GGA-PBEsol run on WSi (P4/nmm), (001) surface, 11.2 Å film finished: γ_surf = 4.39 J/m^2
GGA-PBEsol run on Cs5HF4 (I4/m, No. 87), neutral native H interstitial (H_{i}), simulation box of 30 atoms finished: largest atomic shift in the host crystal = 0.441 Å